First-principles data

monoclinic Bi<sub>5</sub>AsSb<sub>2</sub>Se<sub>4</sub>Te<sub>8</sub> (Pm) by LDA (remark: doubtful: it includes the strain energy of another functional's geometry) => energy of mixing from Bi3SbSe2Te4 and As3SbSe2Te4 in the R3m structure 10.51 meV/atom
monoclinic BiAs<sub>2</sub>SbSe<sub>2</sub>Te<sub>4</sub> (Pm) by B1WC (remark: doubtful: it includes the strain energy of another functional's geometry) => energy of mixing from Bi3SbSe2Te4 and As3SbSe2Te4 in the R3m structure 16.44 meV/atom